Computed values

Within PBE, orthorhombic Ta4CN3 in Fmm2, #42 (remark: doubtful: it includes the strain energy of another functional's geometry) is found to have an enthalpy of mixing ΔH_mix from the P-6m2 end members TaC and TaN of -33.53 meV/atom.